Computed values

[HSE06] Se_Ge or Se_Si at the Ge/Si0.25Ge0.75(001) heterointerface, 1.59×10¹⁴/cm² (remark: the alloy is an ordered stand-in): segregation energy (from the interior of Si0.25Ge0.75) = -0.07 eV, segregation energy (from the interior of Ge) = -0.11 eV, partition energy (inside Ge less inside Si0.25Ge0.75) = 0.04 eV
[r²SCAN+rVV10] Sr2TiO4(001) with a Pd(111) overlayer (remark: this method failed a lab check: a work of adhesion's change between two substrates): work of separation = 1.12 J/m², work of adhesion (at most twice the metal's surface energy) = 1.12 J/m², contact angle = 114 degrees
[r²SCAN with HSE06 band edges] Mo3Co on amorphous Al2O3 (remark: a learned potential made the glass; doubtful): hole barrier = 4.285 eV
[r²SCAN+rVV10] Pm-3m TiRu(110) on R-3m PtTe(0001): work of separation = 2.15 J/m², shortest distance across = 2.58 Å, contact potential = -0.23 eV
[r²SCAN with HSE06 band edges] ScAu contact to Si(111) (remark: this method failed its lab check): electron barrier = 0.22 eV, hole barrier = 0.90 eV
[r²SCAN+rVV10] Pm-3m MgPd(100) deposited on P-3m1 SrMg2Bi2(10-11): shortest distance across = 2.48 Å, interface dipole = 1.28 eV
[r²SCAN+rVV10] film of F-43m GaSb(100) on F-43m CdSe(100), fit 3 (remark: this method missed its lab check): conduction offset (film less substrate) = 0.47 eV
[r²SCAN] crystalline Hf3NbC4/a-HfO2 interface, with 2 interfacial O atoms per nm² (remark: a learned potential made the glass): work function of the parted electrode = 5.281 eV, unrelaxed work of separation = 3.411 J/m²
[r²SCAN with HSE06 band edges] ZrGa2 contact to InGaAs2(001) (remark: this method failed its lab check): electron barrier = -0.20 eV, hole barrier = 0.72 eV
[r²SCAN+rVV10] P63/mmc Ti2GaC(0001) on Pm-3m Pd3Sn(111): work of separation = 4.19 J/m², shortest distance across = 2.45 Å, contact potential = 0.02 eV
[r²SCAN with HSE06 band edges] WSi2 on GaN(10-10) (remark: this method failed its lab check): electron barrier = 0.64 eV, hole barrier = 2.52 eV
[r²SCAN+rVV10 with HSE06 band edges] F-43m CuI(110) on F-43m InP(110) (remark: not checked against measurements): valence offset (film less substrate) = 0.12 eV, conduction offset (film less substrate) = 1.30 eV
[r²SCAN+rVV10 with HSE06 band edges] film of R-3m KYS2(0001) on I4_1/amd YVO4(100): valence offset (film less substrate) = 3.71 eV, conduction offset (film less substrate) = 2.51 eV
[r²SCAN+rVV10 with HSE06 band edges] PtTeSe on HfSeS: electron barrier from the lower sheet into the upper = 0.193 eV
[r²SCAN+rVV10] Fm-3m NiO(100) deposited on Pnnm RuP2(101): work of separation = 1.37 J/m², shortest distance across = 2.39 Å, interface dipole = -0.77 eV
[r²SCAN+rVV10] Pm-3m NiAl(111) deposited on P-3c1 Mg4Nb2O9(0001) (remark: this method failed a lab check: work of separation): work of separation = 1.00 J/m²